Formula & Symmetry & System & Method & Remark & Formation energy [eV per atom] \\
\hline
LiAgAu$_2$I$_8$ & P$\bar{1}$, No. 2 & - & LDA & doubtful: it includes the strain energy of another functional's geometry & -0.61 \\
Al$_4$Se$_3$S & - & ultrathin sheet & PBEsol & - & -0.71 \\